Simulation summary

formula  space group  case  theory  remark  result
tantalum hemicarbide (Ta₂C)  No. 164  silicon diffusing by the vacancy mechanism, on the Ta sublattice, in a pair with one Ta vacancy  optB86b-vdW on r²SCAN geometries  not checked against measurements; activation energies built on it missed their lab check  migration energy in the (001) plane 3.48 eV; upper-bound activation energy for migration in three dimensions 5.05 eV; highest transition-state energy among the impurity hops, referenced to the ground-state impurity–vacancy complex 3.48 eV
rhenium (Re)  No. 194  tungsten diffusing by the vacancy mechanism, on the Re sublattice, in a pair with one Re vacancy  r2SCAN meta-GGA  not checked against measurements  migration energy for three-dimensional diffusion 1.67 eV; highest transition-state energy among the impurity hops, referenced to the ground-state impurity–vacancy complex 1.01 eV; solute–vacancy binding enthalpy at 0 K (positive when the pair is bound) 0.11 eV
OsSi  Pm-3m  interstitial Si  GGA-PBEsol  the same calculation in r2SCAN missed its lab check on diffusion in compounds  E_mig 0.03 eV; diffusion activation energy Q, E_f + Em, stoichiometric composition at 300 °C 6.77 eV
diamond cubic Si  Fd-3m  N migration by the vacancy mechanism, path: the lowest for long-range travel, on Si's site, paired with a vacancy of Si, charge -1  GGA-PBEsol  -  E_mig 2.54 eV
Si2N2O  Cmc21  Sn migration by the interstitial mechanism, path: the lowest for long-range travel along one line, charge 0  HSE06 hybrid DFT  not checked against measurements  E_mig 0.95 eV; migration volume (positive if pressure raises the barrier) 9.1 Å^3; ∂Em/∂ε_biax in the (001) plane, tensile strain positive -119 meV/%; strain coefficient of the migration energy under uniaxial tension along [100] 54 meV/%
TaSi2  P6222  W migration by the interstitial mechanism  optB86b-vdW on r²SCAN geometries  not checked against measurements  migration energy for three-dimensional diffusion 1.19 eV; formation energy of the highest transition state for W migration, referenced to bulk W 6.56 eV
single silicon adatom on the silicon/titanium-terminated (101) face of FeB-structured TiSi  -  ideal bulk truncation, energetically most favorable termination  RPBE  the same calculation in r2SCAN missed its lab check on pure metals' adatoms  Em (∥ [010]) 0.75 eV; Ea of diffusion ∥ [010], formation energy included, stoichiometric crystal at 300 °C 1.04 eV; barrier height for diffusion in the [010] direction (lowest metastable state on the path taken as zero) 0.64 eV; hopping barrier across [010] 1.45 eV; E_f + Em, diffusion ⊥ [010], stoichiometric, 300 °C 1.74 eV
zinc-blende aluminum arsenide  -  nitrogen diffusing interstitially, path: the lowest for long-range travel, charge -1  r2SCAN meta-GGA  not checked against measurements  E_mig 1.61 eV; migration volume (positive if pressure raises the barrier) -3.2 Å^3; rate of change of the diffusion barrier with equibiaxial tensile strain in the (001) plane, lowest value over orientations -59 meV/%; rate of change of the diffusion barrier with equibiaxial tensile strain in the (001) plane, highest value over orientations 63 meV/%; minimum strain derivative of the migration barrier over orientations, uniaxial stress along [110] (tensile strain positive) -53 meV/%; (∂Em/∂ε)_max over orientations, uniaxial stress along [110], tension positive 61 meV/%